Calculated properties

* tetragonal Be₁₂Nb (space group I4/mmm), neutral Nb vacancy defect, 52-atom simulation cell: DFT (r2SCAN) average DOS within approximately ±0.4 eV of the Fermi level 0.177 states/eV per atom
* hexagonal SrPt₃Ga₂ (space group P6/mmm): DFT-PBEsol incompressibility 145 GPa
* orthorhombic silver aluminum telluride (AgAlTe₂) (space group Pmn2₁), (100) surface plane, 8.8-Å-thick slab: DFT (r2SCAN) electron affinity (EA) 3.86 eV
* TaW3S5Se3 (space group P1): r2SCAN+D3(BJ)+SOC average DOS within approximately ±0.4 eV of the Fermi level 0.231 states/eV per atom
* rhombohedral Y₈Si₃Te₃Se (space group R3̄m), neutral interstitial Se, 30-atom simulation cell: DFT-PBEsol average DOS within approximately ±0.4 eV of the Fermi level 0.344 states/eV per atom
* cubic Ta₃Mo (space group Fm3̄m), neutral Mo antisite on the Ta site (next to 4 Mo and 4 Ta), 32-atom simulation cell: DFT (r2SCAN) average DOS within approximately ±0.4 eV of the Fermi level 1.033 states/eV per atom
* HfTi3C2N2 (space group P4/mmm), Mo substituting for Ti (next to 4 C and 2 N), 1 in 12: DFT-PBEsol average DOS within approximately ±0.4 eV of the Fermi level 0.324 states/eV per atom
* tetragonal CaPd₄In₂ (space group P4₂/mnm), (100) surface plane, 11.7-Å-thick slab: DFT (r2SCAN) surface energy σ 1.08 J m⁻²
* orthorhombic Pb₃ZnSSe₃ (space group Amm2): DFT-PBEsol mean atomic volume 26.8 Å3/atom
* rhombohedral In₆GaAlP₈ (space group R3m), neutral P vacancy defect (site 4 of 8), 48-atom simulation cell: r2SCAN+D3(BJ)-ATM (remark: doubtful: the moment doesn't fit the electron count, so bands are partly filled on this k-mesh) theoretical largest E_g near the Fermi energy 0.210 eV, theoretical E_gap (HOMO-LUMO) 0.000 eV
* tetragonal VW₄Si₃ (space group I4/mcm): DFT (r2SCAN) average DOS within approximately ±0.4 eV of the Fermi level 0.503 states/eV per atom
* tetragonal TiPt (space group P4/mmm): hybrid DFT (HSE06) (remark: doubtful: it includes the strain energy of another functional's geometry) formation energy from the elements -0.99 eV atom⁻¹
* monoclinic NaAuSe₂ (space group P2₁/c), (010) surface plane, 12.5-Å-thick slab: vdW-DF-cx E_vac − E_VBM 4.79 eV
* orthorhombic MgTeMoO₆ (space group P2₁2₁2): SOGGA11 lowest photon energy hν with α ≥ 10 μm⁻¹ 3.272 eV, 589 nm reflectivity 16.37 %, n at 589 nm 2.359, k (589 nm) 0.000, n at 193 nm 2.411, k (193 nm) 0.990
* orthorhombic HfPdSi (space group Pnma), neutral interstitial Pd, 24-atom simulation cell: DFT (r2SCAN) maximum displacement of a host atom from its unrelaxed position 0.433 Å
* tetragonal CaY₄Rh₅ (space group P4/mmm): N12-SX theoretical bandgap 0.00 eV
* tetragonal TiCuSb (space group I4/mmm), (001) surface plane, 6.7-Å-thick slab: DFT-PBEsol surface energy σ 0.95 J m⁻²
* Fe3Co3Ni (space group I4mm): PBEsol+DMFT largest long-lived d-shell local moment in the paramagnetic state 2.092 Bohr magnetons, largest instantaneous d-electron local moment 2.530 Bohr magnetons
* monoclinic CdGa₂SnO₆ (space group C2/c), (001) surface plane, 11.1-Å-thick slab: DFT (r2SCAN) E_vac − E_VBM 6.39 eV
* orthorhombic Mn₂CoB₂ (space group Cmmm): DFT (LDA) (remark: doubtful: it includes the strain energy of another functional's geometry) formation energy from the elements -0.33 eV atom⁻¹
* trigonal RbNaPb₂As₂ (space group P3m1), Bi at the Pb position (site 2 of 2), 1/8 substitution: r2SCAN+SOC (remark: doubtful) substitution energy E_sub 0.66 eV
* tetragonal ordered Cd₀.₅Zn₀.₅S (space group P4̄m2), (100) surface plane, 13.8-Å-thick slab: r2SCAN+SOC (remark: doubtful: it includes the strain energy of another functional's geometry) surface energy σ 0.48 J m⁻²
* cubic Laves phase TiCo₂, Re at the Ti position, 25% Re doping: DFT-PBEsol average DOS within approximately ±0.4 eV of the Fermi level 1.482 states/eV per atom, spin polarization near the Fermi level -15.33 %, total spin moment per cell 4.138 Bohr magnetons, maximum local spin moment 0.575 Bohr magnetons
* monoclinic Sr₃Pd₇Si₂ (space group C2/m), neutral Si vacancy defect, 36-atom supercell, referenced to the pure elements: PET-OMat-S (machine-learned potential) E_form 1.45 eV